{"formula": "Mg1 O1 S1 Sr1", "sg": "R3m, No. 160", "case": "at 8 GPa", "xc": "DFT (PBEsol)", "orientationally averaged effective hole mass (harmonic average) [m_0]": 0.613}
{"formula": "Au1 Cl6 K2 Y1", "sg": "Fm-3m, No. 225", "case": "on the lattice of K2AuSbCl6", "xc": "LAK", "orientationally averaged effective hole mass (harmonic average) [m_0]": 0.922}
{"formula": "Al2 Ga1 N4 Sc1", "sg": "P-42m, No. 111", "xc": "DFT (PBE)", "orientationally averaged effective hole mass (harmonic average) [m_0]": 2.626}
{"formula": "Al1 B5 N6", "sg": "Amm2, No. 38", "case": "at 3 GPa", "xc": "PBE+D3(BJ)", "remark": "doubtful", "orientationally averaged effective hole mass (harmonic average) [m_0]": 1.121}
{"formula": "Al1 C1 Na3 Se1", "sg": "Ima2, No. 46", "case": "+2% biaxial strain in the (001) plane", "xc": "WC", "orientationally averaged effective hole mass (harmonic average) [m_0]": 1.702}
{"formula": "Bi1 Ga2 In1 O6", "sg": "R3, No. 146", "case": "+1.2% shear strain between [1-100] and [0001]", "xc": "DFT (PBEsol)", "orientationally averaged effective hole mass (harmonic average) [m_0]": 2.253, "strain-induced change in total energy [meV atom⁻¹]": 0.291, "shear component of the stress tensor [GPa]": 0.646}
{"formula": "In3GaTe2Se2", "sg": "P3m1", "case": "-1% uniaxial strain along [1-100]", "xc": "PBE+D3(BJ)", "orientationally averaged effective hole mass (harmonic average) [m_0]": 0.101, "strain-induced change in total energy [meV atom⁻¹]": 0.622, "σ_uniaxial (tensile > 0) [GPa]": -0.557}
{"formula": "SrCu2S2", "sg": "I4/mmm", "xc": "AM05", "orientationally averaged effective hole mass (harmonic average) [m_0]": 1.247, "modulus of rigidity (Hill average) [GPa]": 32.53, "isotropic Young's modulus in the Voigt–Reuss–Hill (VRH) scheme [GPa]": 85.75, "elastic tensor component C11 [GPa]": 149.7, "elastic tensor component C12 [GPa]": 30.53}
{"formula": "rhodochrosite (MnCO3)", "xc": "DFT (PBE)", "remark": "doubtful", "orientationally averaged effective hole mass (harmonic average) [m_0]": 3.556}
{"formula": "La1 O8 Ta2 Y1", "sg": "P2, No. 3", "case": "+3% shear strain between [010] and [100]", "xc": "vdW-DF-cx", "orientationally averaged effective hole mass (harmonic average) [m_0]": 2.304}
{"formula": "Ge1 Mg2 O4", "sg": "P-3m1, No. 164", "xc": "r2SCAN meta-GGA", "remark": "doubtful", "orientationally averaged effective hole mass (harmonic average) [m_0]": 9.117}
{"formula": "Ge1 O4 Si1", "sg": "Imm2, No. 44", "case": "at 2.5 GPa", "xc": "DFT (PBE)", "remark": "doubtful", "orientationally averaged effective hole mass (harmonic average) [m_0]": 1.932}
{"formula": "Al7 In1 N8", "sg": "P3m1, No. 156", "case": "on the lattice of GaAl7N8", "xc": "DFT (PBE)", "orientationally averaged effective hole mass (harmonic average) [m_0]": 0.847}
{"formula": "Cu4SnAs10", "sg": "R3m", "xc": "LAK", "orientationally averaged effective hole mass (harmonic average) [m_0]": 0.284}
{"formula": "B1 Ga2 In1 N4", "sg": "Cm, No. 8", "case": "at 20 GPa", "xc": "LAK", "orientationally averaged effective hole mass (harmonic average) [m_0]": 0.616}
{"formula": "LaZnPO", "sg": "P4/nmm", "case": "+1% biaxial strain in the (100) plane", "xc": "DFT (PBE)", "orientationally averaged effective hole mass (harmonic average) [m_0]": 0.419, "strain-induced change in total energy [meV atom⁻¹]": 1.611, "half-trace of the in-plane stress tensor (compression negative) [GPa]": 1.491}
{"formula": "S1 Se7 W4", "sg": "Pm, No. 6", "xc": "PBE+D3(BJ)", "orientationally averaged effective hole mass (harmonic average) [m_0]": 0.815}
{"formula": "S2 Se1 Sn4 Te1", "sg": "Pm, No. 6", "xc": "rev-vdW-DF2", "orientationally averaged effective hole mass (harmonic average) [m_0]": 0.630}
{"formula": "beta-Mg2P2O7", "sg": "C2/m", "xc": "LAK", "orientationally averaged effective hole mass (harmonic average) [m_0]": 2.210}
{"formula": "Li2 Nb1 O6 Ta1", "sg": "C2, No. 5", "case": "+1.5% uniaxial strain along [010], other dimensions held", "xc": "WC", "remark": "doubtful", "orientationally averaged effective hole mass (harmonic average) [m_0]": 1.462}
{"formula": "ZrSiC2", "sg": "P63mc", "case": "-1% biaxial strain in the (0001) plane", "xc": "optB88-vdW", "orientationally averaged effective hole mass (harmonic average) [m_0]": 0.653, "strain-induced change in total energy [meV atom⁻¹]": 2.801, "half-trace of the in-plane stress tensor (compression negative) [GPa]": -3.255}
{"formula": "Al3 O6 Sc1", "sg": "P-3m1, No. 164", "xc": "TPSS", "orientationally averaged effective hole mass (harmonic average) [m_0]": 0.798}
{"formula": "pyrite-type CdSe2", "sg": "Pa-3, No. 205", "case": "+2% biaxial strain in the (001) plane", "xc": "DFT (PBEsol)", "orientationally averaged effective hole mass (harmonic average) [m_0]": 0.398, "strain-induced change in total energy [meV atom⁻¹]": 3.757, "half-trace of the in-plane stress tensor (compression negative) [GPa]": 1.288}
{"formula": "Al1 Ga2 N5 Sc2", "sg": "C2/m, No. 12", "case": "on the lattice of Sc2In2AlN5", "xc": "DFT (PBEsol)", "orientationally averaged effective hole mass (harmonic average) [m_0]": 0.405}